First-principles data

Formula  Symmetry  Functional  Remark  D<sub>calc</sub> [g cm⁻³]
Y<sub>2</sub>ScGe<sub>2</sub>  P4/mbm  r²SCAN  -  5.33
Hf<sub>3</sub>Rh<sub>4</sub>In  R-3m  r²SCAN  elastically unstable  12.9
Ca<sub>3</sub>Sn<sub>4</sub>  Immm  r²SCAN  -  4.61
Ni<sub>2</sub>Pt  I4<sub>1</sub>/amd  r²SCAN  -  14